baddeleyite (ZrO$_{2}$), Cd on the Zr site, net magnetization 2 μB (q = +2), 1 μB (q = +1)
functional: r2SCAN meta-GGA
remark: the same atoms are lower as another defect; one charge would lose its carrier to a band; depends on the cell's size; such values missed their lab check
effective vibrational quantum ħΩ at charge +2 along the generalized coordinate Q between charge states +2 and +1: 28 meV
E(q = +1, R$_{eq}$ of q = +2) − E(q = +1, R$_{eq}$ of q = +1): 0.32 eV
Huang-Rhys parameter for charge state +1, from the relaxed geometry of charge state +2: 4.6
effective vibrational quantum ħΩ at charge +1 along the generalized coordinate Q between charge states +2 and +1: 34 meV
photoluminescence linewidth at 0 K for recombination of a conduction-band electron with the defect in charge state +2: 0.38 eV

zinc-blende CdTe [F$\bar{4}$3m], interstitial Te, net magnetization 0 μB (q = +2), 1 μB (q = +1)
functional: r2SCAN meta-GGA
remark: the same atoms are lower as another defect; one vibration describes it poorly; one charge would lose its carrier to a band; such values missed their lab check
effective vibrational quantum ħΩ at charge +2 along the generalized coordinate Q between charge states +2 and +1: 8 meV
Huang-Rhys parameter for charge state +1, from the relaxed geometry of charge state +2: 93
effective vibrational quantum ħΩ at charge +1 along the generalized coordinate Q between charge states +2 and +1: 8 meV
photoluminescence linewidth at 0 K for recombination of a conduction-band electron with the defect in charge state +2: 0.14 eV

bixbyite In$_{2}$O$_{3}$, Br on the O site, net magnetization 0 μB (q = +3), 1 μB (q = +2)
functional: DD-r²SCAN
remark: such values missed their lab check
effective vibrational quantum ħΩ at charge +3 along the generalized coordinate Q between charge states +3 and +2: 35 meV
E(q = +2, R$_{eq}$ of q = +3) − E(q = +2, R$_{eq}$ of q = +2): 2.23 eV
Huang-Rhys parameter for charge state +2, from the relaxed geometry of charge state +3: 100
effective vibrational quantum ħΩ at charge +2 along the generalized coordinate Q between charge states +3 and +2: 21 meV
photoluminescence linewidth at 0 K for recombination of a conduction-band electron with the defect in charge state +3: 0.51 eV

alpha-quartz SiO2 [P3221], Ga on Si's site next to Zr on Si's site, net spin 1 μB at charge 0 and 0 μB at charge -1
functional: r2SCAN meta-GGA
remark: the pair isn't bound at some charges; such values missed their lab check
effective vibrational quantum ħΩ at charge 0 along the generalized coordinate Q between charge states 0 and -1: 21 meV
E(q = -1, R$_{eq}$ of q = 0) − E(q = -1, R$_{eq}$ of q = -1): 1.40 eV
Huang-Rhys parameter for charge state -1, from the relaxed geometry of charge state 0: 47
effective vibrational quantum ħΩ at charge -1 along the generalized coordinate Q between charge states 0 and -1: 24 meV
photoluminescence linewidth at 0 K for recombination of a conduction-band electron with the defect in charge state 0: 0.65 eV